DFT results

r2SCAN+rVV10 gives the reaction O-AlMe2* + MeNH2 → O-AlMe(NHMe)* + CH4 (co-reactant's ligand exchange; following O-H* + AlMe3 → O-AlMe2* + CH4; the grafted Al is bonded to one O and one OH of the surface) on hydroxylated α-cristobalite SiO2(101) (single silanols, 4.9 OH/nm²) (in-plane supercell area of 1.63 nm²) (remark: includes a rearrangement of the surface) a zero-point correction to the adsorption energy before reaction of 0.04 eV.
HISS gives the Sb_Si point defect near the interface of SiO2 on Si3N4 (site in the amorphous SiO2 film, 1.3 Å off interface 2, bonds to 1 nitrogen and 3 oxygen) (remark: one site in one model; the same calculation in HSE06 missed its lab check) an effective correlation energy U (charge 0) of 0.77 eV.
hybrid DFT (HSE06) predicts that a fluorine–silicon defect pair (F_C–Si_C) in 4H-carborundum (P63mc, hexagonal) (ground-state structure at each charge state q) (remark: not checked against measurements) has a relaxation volume (charge +3, Fermi level at the valence band top) of 20.6 Å³, a relaxation volume (charge +3, Fermi level at the conduction band bottom) of 21.6 Å³, a slope of the formation energy with tensile biaxial strain in the (001) plane (charge +3, Fermi level at the valence band top) of -603 meV/%, a slope of the formation energy with tensile strain under uniaxial stress along [100] (charge +3, Fermi level at the valence band top, minimum over orientations) of -290 meV/% and a slope of the formation energy with tensile strain under uniaxial stress along [100] (charge +3, Fermi level at the valence band top, maximum over orientations) of -171 meV/%.
HSE06 on r2SCAN geometries predicts that an O atom (bonded to 2 In and 2 Ga at 1.85 to 2.50 Å) in amorphous In-Ga-Zn oxide (In:Ga:Zn = 2:1:3) (defect-free, quenched sample 6) (remark: such values missed their lab check; a learned potential made the glass; the sign means little, as η is near 1) has a quadrupole coupling C_Q of ¹⁷O of -3.63 MHz.
DFT (r2SCAN) gives an O atom (bonded to 1 In and 2 Ga; 2.55 Å from the defect) at an O vacancy with one H 3.2 Å away (charge -1; as H on metal; the missing O was bonded to 3 In and 1 Ga; the metals nearest to the vacant site are Ga at 1.7 Å, In at 1.8 Å, In at 2.5 Å, Ga at 3.6 Å and Ga at 3.7 Å) in amorphous InGaO_x (In/Ga = 1/1) (remark: such values missed their lab check; a learned potential made the glass; metals trap two of the electrons, and in HSE06 such forms are almost never as stable as charge +1) a quadrupole coupling C_Q of ¹⁷O of 4.52 MHz and a field-gradient asymmetry η of 0.84.
PBEsol ΔSCF on r2SCAN+rVV10 geometries gives a Mo atom (in F5Mo; bonded to 5 F, and to O of the surface) of reacted MoF6 (split into F5Mo (on O and Sn) and F (on Sn)) on bare (110) surface of rutile SnO2 (0.78 nm⁻² coverage) (remark: its lab check passed, but had no case like this; its calibration, in a metal, may not carry over; other products may be lower; less sure, as electrons probably drifted into a level that the hole pulls down; functionals disagree widely; less sure for a transition metal in a compound) a core-level Mo 3d5/2 binding energy (from the vacuum level of the adsorbate-free surface, calibrated to one measured line) of 239.79 eV.
BEEF-vdW on rescaled rev-vdW-DF2 geometries predicts that atomic oxygen incorporated interstitially just below the Al-terminated (001) facet of θ-CuAl2 (4 O adatoms per cell (5.5 nm⁻²), the most weakly bound one moved to its preferred site between 2.15 and 5 Å deep while the rest remain adsorbed) (remark: the same calculation in rev-vdW-DF2 missed its lab check on pure metals) has an energy relative to O on the surface of 1.15 eV.
PBEsol on r2SCAN geometries gives an K atom dissolved interstitially in amorphous Ru50Zr50 (optimized from starting points in the largest free-volume pockets, avg. over sites) (remark: the same calculation in r2SCAN missed its lab check; a learned potential made the glass; single hops understate the barrier to diffusion) a barrier of the easiest single hop of 1.17 eV.
DFT (r2SCAN) predicts that polar o-HfO2 with 6.25% of the cations replaced by Gd and 1.56% of the O sites left vacant as compensation (+2% biaxially strained (001) film, disorder represented by a single Hf30Gd2O63 SQS, concerted polarization flip via Pbcm as the oxygens pass between cations from one side of their plane to the other) (remark: not checked against measurements) has a switching barrier of 182.9 meV per formula unit, an energy of the reversed state relative to the start, with the dopants left in place of 5.0 meV per formula unit and a spontaneous polarization (half the charge switched along c) of 72.0 μC/cm².
DFT (r2SCAN) predicts that Ti on Nb's site in Nb2N (P-31m) (rich limits set by the pure elements or spontaneous vacancies, ignoring other compounds) (remark: not checked against measurements) has a solution energy (Nb-rich, Ti from bulk Ti) of -0.77 eV and a solution energy (N-rich, Ti from bulk Ti) of -2.34 eV.
DFT (r2SCAN) gives O interstitial near the Ge(001) interface with Al2O3 (0.6 Å into the Ge from interface 2, the lower (001) face of Ge against Al2O3, bonded to 2 Ge at charge 0, bonded to 1 Al + 2 Ge at charge -2, Fermi level at the VBM of Ge, against O2 molecules) (remark: one site in one model; not checked against measurements) a formation energy (charge -2) of -1.43 eV.
r2SCAN+rVV10//rev-vdW-DF2 predicts that HCOOH* → COOH* + H* on Ru(10-15) precovered with 8.9 O/nm² (in-plane cell area 1.35 nm²) (remark: the same calculation in rev-vdW-DF2 missed its lab check on clean surfaces' barriers; the layer rearranges into a higher form than its reference, and a lower one may exist; the search may have missed a lower arrangement of the layer; any barrier to entering the layer is left out) has an energy of the transition state relative to the gas-phase reactant of -0.08 eV.
DD-PBE0 on HSE06 geometries predicts that the phosphorus–vacancy pair (E center) (P_Ge–Vac_Ge) in α-germanium (at the measured lattice, charge 0, spin 1/2, about Cs symmetry, nucleus: Ge with 4 Ge at 2.45 to 2.46 Å, 4.16 Å from the atom with the most spin) (remark: probably depends on the cell's size; sensitive to the k-mesh; rough, as it's sensitive to the k-mesh; the isotropic part lacks core polarization) has an isotropic ⁷³Ge hyperfine coupling a of -5.56 MHz and an axial ⁷³Ge hyperfine coupling b (A∥ = a + 2b) of -1.95 MHz.
DD-PBE0 on HSE06 geometries gives a hafnium–magnesium defect pair (Hf_Al–Mg_Al) in wurtzite aluminium nitride (P63mc, hexagonal) (charge +1, spin 1/2, about Cs symmetry, nucleus: Al with 4 N at 1.87 to 1.91 Å, 1.91 Å from the atom with the most spin, mean of 2 alike) a quadrupole coupling eQVzz/h of ²⁷Al of 5.95 MHz and a net spin on the atom (in its Voronoi cell) of -0.004 electrons.
DFT (r2SCAN) predicts that a regular O atom (as a self-trapping site) near the interface of amorphous HfO2 on amorphous SiO2 (at a depth of 1.1 Å in amorphous HfO2 from interface 1, 2-fold coordinated by Hf) (remark: one site in one model; shallow levels aren't counted) has a stable charge across the gap of amorphous HfO2 of 0.00 e.
r2SCAN ΔSCF on r2SCAN+rVV10 geometries gives a Si atom (bonded to C and 3 Cl, and to O of the surface) of intact adsorbed Si(nPr)Cl3 on OH-terminated anatase TiO2(001) (4.7 terminal OH nm⁻²) (0.78 nm⁻² coverage) (remark: not checked against measurements; the real surface's full reconstruction is left out) a core-level Si 2p3/2 binding-energy shift (relative to Si bonded to C and 3 Cl in gaseous Si(nPr)Cl3) of -1.04 eV, an initial-state part of the Si 2p3/2 shift (relative to Si bonded to C and 3 Cl in gaseous Si(nPr)Cl3) of 0.23 eV and a final-state (screening) part of the Si 2p3/2 shift (relative to Si bonded to C and 3 Cl in gaseous Si(nPr)Cl3) of -1.27 eV.